{"formula": "wurtzite ZnO(0001) capacitor with Ti(0001) electrodes under short-circuit boundary conditions", "case": "8 cation planes thick, hcp Ti strained to fit the film, single domain, at the interface that the polarization points toward", "xc": "r2SCAN+rVV10", "remark": "not checked against measurements; an electrode reconstructed; an interface reacted; the film reconstructed here", "areal density of contacts from the film's O to the electrode's Ti [per nm²]": 51.7, "shortest length of contacts from the film's O to the electrode's Ti [Å]": 1.96, "mean length of contacts from the film's O to the electrode's Ti [Å]": 2.04, "areal density of contacts from the film's Zn to the electrode's Ti [per nm²]": 29.6, "shortest length of contacts from the film's Zn to the electrode's Ti [Å]": 2.71, "mean length of contacts from the film's Zn to the electrode's Ti [Å]": 2.93}